Simulation summary

r²SCAN-D4//ωB97X-D3(BJ) predicts that the gas-phase dissociative electron attachment e⁻ + GeMe3(OAc) → GeMe2(OAc) + CH3⁻ (remark: not checked against measurements) has an Eth (thermochemical, 0 K) of 3.33 eV. r²SCAN + Landauer transport gives the bcc Mo(110)/bcc Mo(110) contact with a bcc Nb(110) interlayer 4 atomic planes thick (listed from the bottom up, strained by up to 3.1%, close-packed rows parallel) (remark: this method missed its lab check on sharp joins of pure metals; an idealized interface) a resistance-area product of 0.926 fΩ m², an average probability of electron reflection of 51.1 % and a Landauer G/A of 0.5516 ×10¹⁵ S/m². HSE06 (partly with r²SCAN force constants) + T-matrix and Boltzmann transport gives Sn-site vanadium in tetragonal rutile stannic oxide (charge +1, no free-carrier scattering, 1e20 defects/cm³, 300 K, relaxation-time approximation) (remark: the same calculation in r2SCAN missed its lab check on dopants that give free carriers; the defect's scattering is probably a little low; the change in the bonds probably reaches beyond the atoms calculated; rough, as an atom is too loosely held to be harmonic) a cut-off frequency below which phonon modes account for 50% of the lattice heat conduction of 2.7 THz and a phonon MFP at 50% thermal conductivity accumulation of 84 nm. optB88-vdW//rev-vdW-DF2 predicts that atomic H adsorbed on Mo(110) precovered with 8.9 Cl per nm² (1.12 nm² cell) (remark: the same calculation in rev-vdW-DF2 missed its lab check on clean surfaces; the layer rearranges into a higher form than its reference, and a lower one may exist) has a formation energy with H2(g) as the reference state of -0.14 eV and a change in adsorption energy relative to the clean surface (positive = weaker binding) of 0.53 eV. r²SCAN on r²SCAN+rVV10 geometries predicts that a surface O atom (bonded to Si, and to Hf of the adsorbate; 0.3 Å below the adsorbate-free surface's top heavy atom) beside the adsorbed product of the step O-Hf(C5H5)2Cl* + H2O → O-Hf(C5H5)2(OH)* + HCl (earlier: HfCp2Cl2 binds at O-H and loses Cl as HCl) on α-cristobalite SiO2 (101) with silanol number αOH = 4.9 nm⁻² (single silanols) (coverage 0.61 per nm²) (remark: the product may have lower forms) has an atoms-in-molecules (AIM) charge on O in the ground state of -1.47 e and a final-state partial charge on O from Bader analysis, including the charge of the core hole of -0.84 e. r²SCAN molecular dynamics gives the C knock-on in silicon carbide (SiC) [P63mc, no. 186] (4H polytype, on one of the polytype's inequivalent sites, bonded to 4 Si, 192-atom cell at 0 K, kicked about 3° off the line of one of its bonds, towards that neighbour, 3° from pointing at a bonded neighbour, 68° from the c axis, on a line that passes 0.1 Å from the Si atom 1.9 Å ahead, one trajectory after a recoil of 42.8 eV) a PKA displacement magnitude Δr(t = 24.45 fs) of 1.33 angstrom, a PKA displacement magnitude Δr(t = 36.17 fs) of 1.92 angstrom, a PKA displacement magnitude Δr(t = 55.23 fs) of 1.42 angstrom, a PKA displacement magnitude Δr(t = 80.17 fs) of 0.42 angstrom, a PKA displacement magnitude Δr(t = 121.24 fs) of 0.87 angstrom and a PKA displacement magnitude Δr(t = 181.43 fs) of 0.74 angstrom. CCSD(T)//ωB97X-D3(BJ) predicts that the gas-phase dissociative electron attachment e⁻ + SiClBr → SiCl⁻ + Br (remark: not checked against measurements) has an Eth (thermochemical, 0 K) of 2.46 eV. transition-state theory with Eckart tunneling on PBE0-D3(BJ)//ωB97X-D3(BJ) gives the addition channel of the gas-phase MoO2I2 + SiH2Cl2 reaction leading to MoO(SiH2ClO)ClI2 (remark: not checked against measurements; may be far slower at low pressure) a decadic logarithm of the reaction rate constant in cm³ per molecule per second at 100 °C in the high-pressure limit of -24.7, a decadic logarithm of the reaction rate constant in cm³ per molecule per second at 200 °C in the high-pressure limit of -22.8, a decadic logarithm of the reaction rate constant in cm³ per molecule per second at 300 °C in the high-pressure limit of -21.5 and a decadic logarithm of the reaction rate constant in cm³ per molecule per second at 400 °C in the high-pressure limit of -20.5. r²SCAN gives an O atom (bonded to 3 Ga; 2.67 Å from the defect) at an O vacancy holding two H (charge +2; as one H on metal and a hydroxyl; the missing O was bonded to 1 In, 2 Ga and 1 Zn; nearest metals Zn at 1.8 Å, In at 2.0 Å, Ga at 2.4 Å, Ga at 2.8 Å and Ga at 3.2 Å) in amorphous indium gallium zinc oxide with an atomic ratio of In:Ga:Zn = 1:2:1 (remark: such values missed their lab check; a learned potential made the glass; includes a lasting rearrangement of the glass) a C_Q (e²qQ/h) of ¹⁷O of 5.08 MHz and an EFG asymmetry parameter η of 0.20. ωB97X-D3(BJ) predicts that the gas-phase reaction HfCp2Cl2 + SiH(OSiH3)3 → HfHCp2Cl + SiCl(OSiH3)3 (second reactant: a molecular model of a hydride; surface modeled: silica) has an entropy change of the reaction at 298 K and 1 bar of 29.4 J/(mol K) and a zero-point energy difference (products minus reactants) of -5.3 kJ/mol. PBE0-D3(BJ)//ωB97X-D3(BJ) gives the gas-phase dissociation WCl5(NHMe) → WCl4(NHMe) + Cl (remark: not checked against measurements) a BDE(0 K) of 2.06 eV. PBE0-D3(BJ)//ωB97X-D3(BJ) gives the dissociation of gaseous B(CF3)2 into B(CF3) and CF3 (remark: not checked against measurements) a BDE(0 K) of 3.46 eV. r²SCAN+rVV10 gives the reaction SiH2Cl2(g) → SiH2Cl* + Cl* (dissociative adsorption) at the two atoms of one dimer (bare Si and bare Si) on Si(001)-2×1 with H background coverage around the reaction site and one Sb atom just beneath that site (2.36 nm² cell) a transition-state interatomic distance of the Si–Si bond made in the reaction of 2.63 angstrom, a d(Cl–Si) at the TS (bond formed) of 3.47 angstrom, a R(Si-Cl) in the transition-state geometry, bond broken of 2.14 angstrom and a lower bound on ν_imag at the transition state of 36 cm⁻¹. BEEF-vdW on rescaled rev-vdW-DF2 geometries predicts that one B-for-Si substitution 5.6 Å deep in ZrSi2(021) with Si termination (axes c < a < b) (remark: the same calculation in rev-vdW-DF2 missed its lab check on pure metals) has an E_subst for B replacing Si, with μ(B) = E(BH3, gas) − (3/2)E(H2, gas) and μ(Si) = E(solid Si) per atom of -0.33 eV. r²SCAN on r²SCAN+rVV10 geometries predicts that a Ga atom (in C2H6Ga; bonded to 2 C, and to 2 O of the surface) of reacted GaMe3 (split into C2H6Ga (on O) and CH3 (on Ga)) on a-InGaZnO4 with OH coverage of 6.9 nm⁻² (coverage 0.86 per nm²) (remark: one small patch, and a learned potential made the glass; the surface is metastable, as it has a lower form; other products may be lower) has an atoms-in-molecules (AIM) charge on Ga in the ground state of 1.50 e, a final-state partial charge on Ga from Bader analysis, including the charge of the core hole of 1.82 e and a Bader electron gain ΔN of the adsorbate in response to core ionization (overestimates the transferred charge) of 0.26. ωB97X-D3(BJ) gives gaseous RuH(Si(OSiH3)3)(C2H5)Cp(CO) a magnitude of the dipole moment of 3.62 D. PBEsol ΔSCF on r²SCAN+rVV10 geometries predicts that a C atom (bonded to 3 F and C; one of 2 alike) of intact adsorbed hexafluoroacetylacetone (enol) on clean Si0.5Ge0.5(100)-p(2×2) with buckled dimers (coverage 0.82 per nm²) (remark: not checked against measurements; one random arrangement of the alloy; less sure, as electrons probably drifted into a level that the hole pulls down) has a C 1s binding energy shift relative to gas-phase Hhfac (C bonded to 3 F and C, at 1.34, 1.34, 1.34 and 1.52 Å from its heavy neighbors) of -2.33 eV. ωB97M-V/C-PCM//B3LYP-D4 predicts that the rupture of the Si–N bond of Si(NH2)3-N(SiH3)2 (a molecular model of silicon nitride) by the OH⁻ anion together with the N(CH3)4⁺ cation in water (3 further explicit waters, etchant at 1 mol/L, its parts already together, associative path) (remark: this method missed its lab check; the change with temperature is unreliable; ωB97M-V's Si-N barriers are far below those from measured etch rates) has a log10 of the Eyring rate constant per bond (s⁻¹) at 80 °C and 1 M preassociated etchant of 2.8. HSE06 on r²SCAN geometries predicts that a Zn atom (bonded to 5 O at 1.97 to 2.17 Å) in amorphous In-Zn oxide (In:Zn = 1:3) (defect-free, quenched sample 1) (remark: such values missed their lab check; a learned potential made the glass) has a ⁶⁷Zn quadrupolar coupling constant C_Q of 14.0 MHz. optB88-vdW//r²SCAN+rVV10 gives an inhibitor layer of (dimethylamino)trimethylsilane (bound by SiMe3(NMe2) → SiC3H9* + C2H6N*, opening a bond of the surface) on non-crystalline Si3N4 with areal densities of 4.3 F and 4.3 NH per square nanometre (1.16 nm² cell) (remark: r2SCAN+rVV10 missed its lab check on layers' densities and losses; another form might fill its gaps; one patch of a glass that a learned potential made; the slab has a lower form; this layer may not form) a saturation density of molecules, until sites are exhausted or further molecules bind over 0.6 eV more weakly than the first of 0.9 molecules per nm². r²SCAN predicts that an O atom (bonded to 1 In and 2 Ga; to 1 In, 2 Ga and 1 Zn without the defect; 3.76 Å from the defect) at interstitial H (charge +1; as a hydroxyl; nearest metals Zn at 2.6 Å, In at 2.6 Å, In at 2.8 Å, Zn at 2.8 Å and Ga at 3.0 Å) in amorphous In-Ga-Zn oxide (In:Ga:Zn = 1:1:2) (remark: not checked against measurements; a learned potential made the glass; without the cell's charged background, about 0.2 eV higher per unit of positive charge; with the core hole its sign may differ) has an initial-state O 1s binding energy relative to the average for oxygen in the defect-free film of -0.18 eV and an initial-state chemical shift of the O 1s XPS binding energy from the same atom's defect-free value of -0.32 eV. r²SCAN+rVV10//rev-vdW-DF2 predicts that the reaction Si3H8* + Br* → SiH3SiH2SiH2* + HBr* on Si-terminated C54-TiSi2(111) precovered with 8.8 Br per nm² (1.36 nm² cell) (remark: not checked against measurements; the surface itself rearranges; the layer rearranges into a lower form than its reference; it may split as it lands; an adsorbed state may be short-lived; the layer rearranges into a higher form than its reference, and a lower one may exist; the layer has a lower arrangement that the search missed; the search may have missed a lower arrangement of the layer; may include a further rebuilding of the surface; the layer is metastable) has a reaction energy at infinite separation of the adsorbed species of 1.08 eV. transition-state theory on r²SCAN+rVV10 predicts that HfI4 adsorbed on a full inhibitor layer of butanal (bound by butanal → C4H7O* + ½ H2; 3.8 per nm²) on bare Ru(0001) surface (1.57 nm² cell, gas at 10 Pa) (remark: not checked against measurements; it binds more strongly between the inhibitors; with estimated vibrations) has a lg θeq for molecular adsorption at 250 °C, with no reactions considered of -8.9. CCSD(T)//ωB97X-D3(BJ) gives the gas-phase dissociative electron attachment e⁻ + WH2F3 → WHF3 + H⁻ (remark: not checked against measurements) an Eth (thermochemical, 0 K) of 1.42 eV.